formula  symmetry  theory  result
Ba2Bi2O2Se3  C2/m  DFT (PBE)  density 6.45 g/cm³; energy relative to competing phases -73 meV/atom; E_coh 4.08 eV atom⁻¹
tetragonal Fe2Co4BeAs  P4/mmm, no. 123  DFT (r2SCAN)  density 8.25 g/cm³; energy relative to competing phases 47 meV/atom; E_coh 4.52 eV atom⁻¹; DOS at the Fermi level 0.18 per eV per atom
PrSn  Pm-3m  DFT (PBE)  density 7.13 g/cm³; energy relative to competing phases 206 meV/atom; DOS at the Fermi level 1.49 per eV per atom
hexagonal antiperovskite NaBa3N  -  r²SCAN+rVV10  density 3.49 g/cm³; energy relative to competing phases -23 meV/atom; E_coh 2.94 eV atom⁻¹; DOS at the Fermi level 0.68 per eV per atom